We ran rev-vdW-DF2 on the surface reaction NH3* + Cl* ⟶ NH2* + HCl* on the Rh(211) slab (remark: this method missed its lab check; only an estimate, as no saddle converged; a reactant or product has no intact minimum) and found that its activation barrier from the separately adsorbed reactants is 1.84 eV.